Calculated properties

crystal; space group; method; calculated bandgap energy [eV]
CdZn4O5; Cmc21; HSE06; 2.10
ordered Zr0.75Ti0.25O2; I-42m; DD-r2SCANH with spin-orbit coupling; 5.64
ZnBeO2; Pna2_1; HSE06; 4.71
HfAsTe; Immm; r2SCAN; 0.00